| Compound | Case | Functional | Remark | Desorption energy [eV] |
|---|---|---|---|---|
| otherwise clean GaAs(111)A-2×2 | reaction H* → H(g) (desorption of a radical) at a surface Ga atom, a neighbouring As bears nothing, 1.66 nm² cell | RPBE//r²SCAN+rVV10 | not checked against measurements | 1.78 |
| H-covered 4H-SiC(0001) with bilayer steps, apart from the reacting sites | reaction NH2* → NH2(g) (desorption of a radical) at a surface C atom at a step's edge, a neighbouring C bears H, 2.62 nm² cell | ωB97M-V//r²SCAN+rVV10 | not checked against measurements | 3.38 |